| crystal | system | functional | remark | E<sub>TS</sub> − E(DB⁰) − E(HCl, gas) [eV] |
|---|---|---|---|---|
| a Si dangling bond (backed by two Si and one Ge) near the interface of SiO2 on Si0.5Ge0.5(001) strained to Si | 0.8 Å into the Si0.5Ge0.5 from interface 2, total charge 0, reaction: Si• + HCl → Si-Cl + H | LC-ωPBE | one path at one site in one model; a route with other bond changes is lower; the released atom ends up bonded, not free; not checked against measurements | 2.21 |